Calculated properties

r2SCAN run on intermetallic BaCuSn2 [Cmcm], (131) surface plane finished: work function = 3.4 eV
r2SCAN run on intermetallic Cu2Au5 [C2/c], (201) surface plane finished: work function = 5.1 eV
r2SCAN run on epsilon-Fe2N-type tungsten semicarbide, (11-21) surface plane finished: work function = 4.7 eV; vs observed: W2C (phase not stated): work function = 4.58 eV (Richardson constant 190 A/cm2K2)
r2SCAN run on terbium manganese germanide TbMn2Ge2 [I4/mmm], (001) surface plane finished: work function = 3.1 eV
r2SCAN+rVV10 run on intermetallic Gd2IrHg [Fm-3m], (331) surface plane finished: work function = 3.5 eV
r2SCAN run on intermetallic FeCo6 [C2/m], (010) surface plane finished: work function = 4.9 eV
PBEsol run on PbZr2C MAX phase, (10-10) surface plane finished: work function = 3.7 eV
r2SCAN run on PtIn2 [Fm-3m], (111) surface finished: work function = 4.2 eV
r2SCAN run on BaGdZn2Ge2 [P63/mmc], (10-12) surface finished: work function = 2.8 eV
r2SCAN run on Fe6GeB2 [C2/m], (112) surface plane finished: work function = 4.4 eV
r2SCAN run on intermetallic Ti6PtIn [Pm-3], (111) surface plane finished: work function = 3.6 eV
r2SCAN run on intermetallic Hf2Co [I4/mcm], (310) surface plane finished: work function = 3.8 eV
r2SCAN run on MoIrSi [Pnma], (210) surface finished: work function = 4.8 eV
r2SCAN run on CaAg2Cd9 [I41/amd], (210) surface finished: work function = 3.9 eV
r2SCAN run on manganese niobium oxide Mn3Nb6O11 [P-3m1], (0001) surface plane finished: work function = 3.9 eV
r2SCAN run on L12 trinickel aluminide, (221) surface plane finished: work function = 4.5 eV
r2SCAN run on thorium tungsten boride ThWB4 [Cmmm], (010) surface plane finished: work function = 3.1 eV
r2SCAN run on lithium niobium oxide LiNb2O5 [Cmcm], (023) surface plane finished: work function = 3.2 eV
r2SCAN run on intermetallic Mn3Pt [P63/mmc], (10-13) surface plane finished: work function = 4.2 eV
r2SCAN+rVV10 run on intermetallic NiAgBi2 [P-3m1], (10-10) surface plane, ISPIN = 1 finished: work function = 4.3 eV
r2SCAN run on zirconium sulfide Zr3S [Cmcm], (041) surface plane finished: work function = 3.6 eV
r2SCAN run on TaTc [Pm-3m], (110) surface finished: work function = 4.7 eV
r2SCAN run on intermetallic Ta2Be [I4/mcm], (111) surface plane finished: work function = 4.2 eV
r2SCAN run on intermetallic TmCoGa3 [Pnma], (100) surface plane finished: work function = 4.3 eV
r2SCAN run on intermetallic Fe3GaAl2 [P4/mmm], (110) surface plane finished: work function = 4.5 eV
r2SCAN+rVV10 run on hafnium titanium nitride HfTi2N4 [Cmcm], (011) surface plane finished: work function = 5.7 eV
r2SCAN+rVV10 run on niobium sulfide Nb3S2 [I4/mmm], (001) surface plane finished: work function = 4.2 eV
r2SCAN run on ThSi2 (thorium disilicide) [P6/mmm], (11-20) surface plane finished: work function = 3.7 eV
r2SCAN run on La2Au2Cd [P4/mbm], (100) surface finished: work function = 3.6 eV
r2SCAN run on Fe5Co [Cmmm], (010) surface finished: work function = 4.9 eV
r2SCAN run on vanadium tungsten oxide VWO4 [Pbcn], (010) surface plane finished: work function = 3.0 eV
r2SCAN run on intermetallic Zr4MnCu [P4/mcc], (110) surface plane finished: work function = 3.3 eV